| formula | symmetry | case | theory | remark | result |
|---|---|---|---|---|---|
| TaN | P-62m | dissolved Mg, rich limits set by the pure elements or spontaneous vacancies, ignoring other compounds | optB86b-vdW on r2SCAN geometries | the same calculation in r2SCAN missed its lab check; may not be converged with the cell's size; this route is in doubt | equilibrium activation energy of diffusion by Ta vacancies, from its most stable site (Ta-rich) 7.17 eV; equilibrium activation energy of diffusion by Ta vacancies, from its most stable site (N-rich) 4.48 eV |
| trigonal ditantalum carbide | #164 | bismuth impurity atoms dissolved, chemical potentials bounded by the elemental phases or spontaneous vacancy formation, competing compounds not considered | RPBE on r2SCAN geometries | the same calculation in r2SCAN missed its lab check | equilibrium activation energy of diffusion by Ta vacancies, from its most stable site (Ta-rich) 7.81 eV; equilibrium activation energy of diffusion by Ta vacancies, from its most stable site (C-rich) 6.82 eV |